Formula	Case	Theory	Remark	Fermi contact term a_iso for ⁶⁷Zn [MHz]	⁶⁷Zn hyperfine tensor eigenvalue closest to zero [MHz]	⁶⁷Zn hyperfine coupling A_yy (intermediate-magnitude principal value) [MHz]	Largest-magnitude principal value of the ⁶⁷Zn hyperfine tensor [MHz]
amorphous ternary oxide containing gallium and zinc in a mole ratio of 1 to 5	Zn atom (neighbours O at 1.94, 1.94 and 1.96 Å; nearest metal Zn at 2.94 Å; 2.03 Å from the defect) at an O vacancy (charge +1; the missing O was bonded to 4 Zn; nearest metals Zn at 1.5 Å, Zn at 2.0 Å, Zn at 2.0 Å, Zn at 2.9 Å and Zn at 3.5 Å)	HSE06 on r²SCAN geometries	not checked against measurements; a learned potential made the glass; the isotropic part lacks core polarization; this form is never the stable one in HSE06	97.0	90.0	91.0	109
In-Ga-Zn oxide (amorphous, 1:3:2 metal atomic ratio)	Zn atom (neighbours O at 1.88, 1.95, 2.03 and 2.05 Å; nearest metal Zn at 2.79 Å; 4.51 Å from the defect) at an O vacancy (charge +1; the missing O was bonded to 3 Ga; nearest metals Ga at 1.7 Å, Ga at 1.7 Å, Zn at 3.1 Å, Ga at 3.3 Å and Zn at 3.3 Å)	r²SCAN	not checked against measurements; a learned potential made the glass; the isotropic part lacks core polarization; this form is never the stable one in HSE06	9.9	8.8	9.1	11.8
amorphous In-Ga-Zn oxide (In:Ga:Zn = 1:3:6)	Zn atom (neighbours O at 1.98, 1.98, 1.99 and 2.06 Å; nearest metal Zn at 2.86 Å; 1.88 Å from the defect) at an O vacancy (charge +1; the missing O was bonded to 2 Ga and 2 Zn; nearest metals Ga at 1.8 Å, Zn at 1.9 Å, Ga at 2.4 Å, Zn at 2.4 Å and Ga at 3.5 Å)	HSE06 on r²SCAN geometries	not checked against measurements; a learned potential made the glass; the isotropic part lacks core polarization; this form is never the stable one in HSE06	10.8	8.2	10.4	13.9
amorphous ternary oxide containing indium and zinc in a mole ratio of 1 to 3	Zn atom (neighbours O at 1.96, 1.96, 2.04 and 2.10 Å; H at 1.73 Å; nearest metal Zn at 2.85 Å; 1.73 Å from the defect) at interstitial H (charge 0; as H on metal; nearest metals Zn at 1.7 Å, Zn at 2.1 Å, Zn at 2.8 Å, Zn at 3.0 Å and Zn at 3.1 Å)	HSE06 on r²SCAN geometries	a learned potential made the glass; the structure isn't a minimum in HSE06; the isotropic part lacks core polarization; this form is never the stable one in HSE06	-30.5	-5.8	-37.9	-47.7
In-Ga-Zn oxide (amorphous, 1:1:4 metal atomic ratio)	Zn atom (neighbours O at 1.93, 1.95 and 1.95 Å; nearest metal Zn at 2.85 Å; 1.87 Å from the defect) at an O vacancy (charge +1; the missing O was bonded to 4 Zn; nearest metals Zn at 1.9 Å, Zn at 1.9 Å, Zn at 2.7 Å, Zn at 2.7 Å and Zn at 3.4 Å)	HSE06 on r²SCAN geometries	not checked against measurements; a learned potential made the glass; it may ionize in a larger cell; the isotropic part lacks core polarization; this form is never the stable one in HSE06	121	111	115	136
amorphous ternary oxide containing gallium and zinc in a mole ratio of 2 to 1	Zn atom (neighbours O at 1.99, 2.02 and 2.04 Å; H at 1.71 Å; nearest metal Zn at 2.90 Å; 1.71 Å from the defect) at an O vacancy holding one H (charge 0; as H on metal; the missing O was bonded to 2 Ga and 2 Zn; nearest metals Ga at 1.9 Å, Zn at 2.1 Å, Ga at 2.1 Å, Zn at 3.2 Å and Ga at 3.2 Å)	r²SCAN	not checked against measurements; a learned potential made the glass; the isotropic part lacks core polarization; this form is never the stable one in HSE06	47.4	44.3	45.4	52.5
In-Ga-Zn oxide (amorphous, 1:1:2 metal atomic ratio)	Zn atom (neighbours O at 1.88, 1.93 and 2.26 Å; H at 1.67 and 1.69 Å; nearest metal Ga at 2.78 Å; 1.67 Å from the defect) at an O vacancy holding two H (charge +1; as two H on metals; the missing O was bonded to 1 In and 3 Zn; nearest metals Zn at 1.8 Å, Zn at 2.1 Å, In at 2.1 Å, Zn at 2.6 Å and Zn at 3.5 Å)	r²SCAN	a learned potential made the glass; the isotropic part lacks core polarization; this form is never the stable one in HSE06	-59.0	-46.2	-52.6	-78.2
amorphous Ga-Zn oxide (Ga:Zn = 1:2)	Zn atom (neighbours O at 1.93, 1.95 and 1.96 Å; H at 1.68 Å; nearest metal Zn at 2.89 Å; 1.68 Å from the defect) at interstitial H (charge 0; as H on metal; nearest metals Zn at 1.7 Å, Zn at 1.9 Å, Ga at 2.9 Å, Zn at 3.6 Å and Ga at 3.7 Å)	HSE06 on r²SCAN geometries	a learned potential made the glass; the structure isn't a minimum in HSE06; the isotropic part lacks core polarization; this form is never the stable one in HSE06	-64.7	-45.6	-62.8	-85.6
amorphous ternary oxide containing indium and zinc in a mole ratio of 1 to 1	Zn atom (neighbours O at 1.93, 1.94, 2.05 and 2.05 Å; H at 1.87 Å; nearest metal Zn at 2.85 Å; 1.87 Å from the defect) at interstitial H (charge 0; as H on metal; nearest metals Zn at 1.7 Å, Zn at 1.9 Å, Zn at 2.5 Å, Zn at 3.1 Å and Zn at 3.1 Å)	r²SCAN	a learned potential made the glass; the structure isn't a minimum in HSE06; the isotropic part lacks core polarization; this form is never the stable one in HSE06	-40.3	-32.2	-36.5	-52.2
amorphous InGaZnO4 generated with a cooling rate of 3 K/ps	Zn atom (neighbours O at 1.91, 1.92 and 1.96 Å; nearest metal In at 2.81 Å; 2.18 Å from the defect) at an O vacancy (charge +1; the missing O was bonded to 1 In, 1 Ga and 1 Zn; nearest metals In at 1.8 Å, Ga at 2.2 Å, Zn at 2.2 Å, Zn at 2.8 Å and Ga at 3.0 Å)	LAK on r²SCAN geometries	not checked against measurements; a learned potential made the glass; it may ionize in a larger cell; the isotropic part lacks core polarization; this form is never the stable one in HSE06	127	118	120	143
In-Ga-Zn oxide (amorphous, 5:1:6 metal atomic ratio)	Zn atom (neighbours O at 1.99, 1.99, 2.00 and 2.05 Å; H at 1.96 Å; nearest metal Ga at 2.77 Å; 1.96 Å from the defect) at an O vacancy holding two H (charge +1; as two H on metals; the missing O was bonded to 4 Zn; nearest metals Zn at 1.8 Å, Zn at 1.9 Å, Zn at 1.9 Å, Zn at 2.1 Å and Ga at 3.5 Å)	HSE06 on r²SCAN geometries	a learned potential made the glass; the structure isn't a minimum in HSE06; the isotropic part lacks core polarization; this form is never the stable one in HSE06	-10.9	-6.5	-10.6	-15.5
amorphous Ga-Zn oxide (Ga:Zn = 1:1)	Zn atom (neighbours O at 1.98, 1.99 and 2.02 Å; H at 1.93 Å; nearest metal Ga at 2.92 Å; 1.77 Å from the defect) at an O vacancy holding one H (charge 0; as H on metal; the missing O was bonded to 2 Ga and 1 Zn; nearest metals Zn at 1.8 Å, Ga at 1.9 Å, Ga at 2.1 Å, Zn at 3.4 Å and Ga at 3.5 Å)	HSE06 on r²SCAN geometries	not checked against measurements; a learned potential made the glass; the isotropic part lacks core polarization; this form is never the stable one in HSE06	66.7	61.6	62.9	75.6
amorphous In-Ga-Zn oxide (In:Ga:Zn = 1:2:1)	Zn atom (neighbours O at 1.95, 1.95, 2.13 and 2.28 Å; nearest metal Zn at 2.93 Å; 2.0 Å from the defect) at an O vacancy (charge +1; the missing O was bonded to 1 In, 1 Ga and 1 Zn; nearest metals In at 1.9 Å, Zn at 2.0 Å, Ga at 2.7 Å, Zn at 3.4 Å and Ga at 3.5 Å)	HSE06 on r²SCAN geometries	not checked against measurements; a learned potential made the glass; it may ionize in a larger cell; the isotropic part lacks core polarization; this form is never the stable one in HSE06	145	140	141	154
In-Ga-Zn oxide (amorphous, 2:1:2 metal atomic ratio)	Zn atom (neighbours O at 1.90, 1.97 and 2.02 Å; nearest metal Zn at 2.73 Å; 1.57 Å from the defect) with the most spin in its sphere at an O vacancy (charge +1; the missing O was bonded to 1 In and 3 Zn; nearest metals Zn at 1.6 Å, Zn at 1.9 Å, In at 2.5 Å, Zn at 3.2 Å and Zn at 3.5 Å)	HSE06 on r²SCAN geometries	not checked against measurements; a learned potential made the glass; the isotropic part lacks core polarization; this form is never the stable one in HSE06	327	314	317	350
amorphous ternary oxide containing gallium and zinc in a mole ratio of 5 to 1	Zn atom (neighbours O at 1.99, 2.03, 2.21 and 2.42 Å; H at 1.82 Å; nearest metal Ga at 3.00 Å; 1.82 Å from the defect) at an O vacancy holding one H (charge 0; as H on metal; the missing O was bonded to 2 Ga and 1 Zn; nearest metals Ga at 1.9 Å, Ga at 2.0 Å, Zn at 2.3 Å, Ga at 3.2 Å and Ga at 3.3 Å)	r²SCAN	not checked against measurements; a learned potential made the glass; it may ionize in a larger cell; the isotropic part lacks core polarization; this form is never the stable one in HSE06	26.4	24.5	25.4	29.3
amorphous ternary oxide containing indium and zinc in a mole ratio of 1 to 5	Zn atom (neighbours O at 1.87, 1.91, 1.98 and 2.01 Å; nearest metal Zn at 2.77 Å; 3.29 Å from the defect) at interstitial H (charge 0; as H on metal; nearest metals Zn at 1.7 Å, Zn at 1.8 Å, Zn at 2.1 Å, Zn at 3.0 Å and Zn at 3.1 Å)	HSE06 on r²SCAN geometries	a learned potential made the glass; the structure isn't a minimum in HSE06; the isotropic part lacks core polarization; this form is never the stable one in HSE06	-6.8	-5.5	-6.8	-7.9
In-Ga-Zn oxide (amorphous, 5:1:3 metal atomic ratio)	Zn atom (neighbours O at 2.02, 2.03, 2.10, 2.16 and 2.42 Å; H at 1.74 Å; nearest metal Zn at 2.98 Å; 1.74 Å from the defect) at interstitial H (charge 0; as H on metal; nearest metals Zn at 1.7 Å, In at 2.7 Å, In at 2.9 Å, Zn at 2.9 Å and In at 3.5 Å)	HSE06 on r²SCAN geometries	a learned potential made the glass; the structure isn't a minimum in HSE06; the isotropic part lacks core polarization; this form is never the stable one in HSE06	1.4	-2.6	-14.0	20.9
amorphous In-Zn oxide (In:Zn = 1:2)	Zn atom (neighbours O at 1.90, 1.93, 1.99 and 2.14 Å; H at 1.70 Å; nearest metal Zn at 3.02 Å; 1.7 Å from the defect) at interstitial H (charge 0; as H on metal; nearest metals Zn at 1.7 Å, In at 2.0 Å, Zn at 2.3 Å, In at 2.8 Å and In at 2.9 Å)	r²SCAN	a learned potential made the glass; the structure isn't a minimum in HSE06; the isotropic part lacks core polarization; this form is never the stable one in HSE06	-50.2	-34.0	-50.1	-66.5